According to PW6B95-D3(BJ)//ωB97X-D3(BJ), the gas-phase ligand exchange Cu(P(CH3)3)Cp + AlCl3 → Cu(P(CH3)3)Cl + AlCpCl2 (remark: not checked against measurements) has a reaction enthalpy at 298 K of -5.3 kJ/mol.
At the PBE0-D3(BJ)//ωB97X-D3(BJ) level, the gas-phase protolysis HfH2I2 + H2 → HfH3I + HI (remark: the same calculation in ωB97M-V missed its lab check on transition metals' reaction enthalpies) shows a reaction enthalpy at 298 K of 191.0 kJ/mol.
According to ωB97M-V//ωB97X-D3(BJ), the gas-phase protolysis Pt(CH3O)(MeCp)(CH3)2 + CH3OH → Pt(CH3O)2(MeCp)(CH3) + CH4 (remark: this method missed its lab check on transition metals' reaction enthalpies) has a reaction enthalpy at 298 K of 27.3 kJ/mol, a Gibbs energy of reaction at 100 °C and 1 bar of 40.2 kJ/mol, a Gibbs energy of reaction at 200 °C and 1 bar of 43.6 kJ/mol, a Gibbs energy of reaction at 300 °C and 1 bar of 47.0 kJ/mol and a Gibbs energy of reaction at 400 °C and 1 bar of 50.4 kJ/mol.
According to PBE0-D3(BJ)//ωB97X-D3(BJ), the gas-phase ligand-exchange reaction RhCl(CO)2 + GeH4 → RhH(CO)2 + GeH3Cl (remark: not checked against measurements) has a reaction enthalpy at 298 K of 20.0 kJ/mol.
At the r²SCAN-D4//ωB97X-D3(BJ) level, the gas-phase ligand exchange Ir(hfac)(CO)2 + SiH3N(CH3)2 → Ir(N(CH3)2)(CO)2 + SiH3OC(CF3)(CHC(CF3)(O)) (hfac: hexafluoroacetylacetonate) (remark: not checked against measurements) shows a reaction enthalpy at 298 K of 116.7 kJ/mol.
According to CCSD(T)//ωB97X-D3(BJ), the insertion reaction Nb(CH3)3Cl2 + SiCl2 → Nb(SiCl3)(CH3)3Cl in the gas phase (remark: the same calculation in ωB97M-V missed its lab check on transition metals' reaction enthalpies) has a reaction enthalpy at 298 K of -95.8 kJ/mol.
At the PW6B95-D3(BJ)//ωB97X-D3(BJ) level, the gas-phase ligand exchange Hf(C2H5)F3 + Zn(C2H5)2 → Hf(C2H5)2F2 + Zn(C2H5)F (remark: not checked against measurements) shows a reaction enthalpy at 298 K of 109.3 kJ/mol.
At the ωB97M-V//ωB97X-D3(BJ) level, the gas-phase ligand exchange Rh(hfac)(CO)2 + BH3 → RhH(CO)2 + BH2OC(CF3)(CHC(CF3)(O)) (hfac: hexafluoroacetylacetonate) (remark: not checked against measurements) shows a reaction enthalpy at 298 K of 3.8 kJ/mol, a Gibbs energy of reaction at 100 °C and 1 bar of -15.4 kJ/mol, a Gibbs energy of reaction at 200 °C and 1 bar of -21.1 kJ/mol, a Gibbs energy of reaction at 300 °C and 1 bar of -26.9 kJ/mol and a Gibbs energy of reaction at 400 °C and 1 bar of -32.7 kJ/mol.
At the CCSD(T)//ωB97X-D3(BJ) level, the gas-phase oxidative addition of SiH2Cl2 to RuCl2(CO)2 to form RuH(SiHCl2)Cl2(CO)2 (remark: the same calculation in ωB97M-V missed its lab check on transition metals' reaction enthalpies; a species has a lower, rearranged form; a species has a lower isomer) shows a reaction enthalpy at 298 K of -55.0 kJ/mol.
At the PW6B95-D3(BJ)//ωB97X-D3(BJ) level, the ligand exchange V(N(CH3)2)4 + AlH3 → VH(N(CH3)2)3 + AlH2(N(CH3)2) in the gas phase (remark: not checked against measurements) shows a reaction enthalpy at 298 K of -0.4 kJ/mol.
According to ωB97M-V//ωB97X-D3(BJ), the homogeneous gas-phase protolytic reaction between HfH3Cl and H2 producing HfH4 and HCl (remark: this method missed its lab check on transition metals' reaction enthalpies) has a reaction enthalpy at 298 K of 210.1 kJ/mol, a Gibbs energy of reaction at 100 °C and 1 bar of 206.9 kJ/mol, a Gibbs energy of reaction at 200 °C and 1 bar of 206.3 kJ/mol, a Gibbs energy of reaction at 300 °C and 1 bar of 205.9 kJ/mol and a Gibbs energy of reaction at 400 °C and 1 bar of 205.6 kJ/mol.
At the PBE0-D3(BJ)//ωB97X-D3(BJ) level, the gas-phase abstraction Rh(MeCp)(chd) + O → Rh(cyclo[C(CH2)CHCHCHCH])(chd) + OH (chd: 1,3-cyclohexadiene) (remark: the same calculation in ωB97M-V missed its lab check on transition metals' reaction enthalpies) shows a reaction enthalpy at 298 K of -55.2 kJ/mol.